DFT results

r²SCAN gives Hf2NbPd9 [P4/mmm] a ΔEf of -0.67 eV atom⁻¹. r²SCAN+rVV10 predicts that C12H20N2O2S [P21] has a ΔEf of -0.23 eV atom⁻¹. r²SCAN+rVV10 gives RaErAgTe3 [Cmcm] a mean atomic volume of 32.6 Å³/atom. r²SCAN+U predicts that Ti4V2O9 [Cc] has an effective valence band density of states (300 K) of 2.5e+20 per cm³, a splitting between the top valence band and the next same-spin band of 0.00 eV and a splitting between the highest spin-up and highest spin-down valence states of 0.08 eV.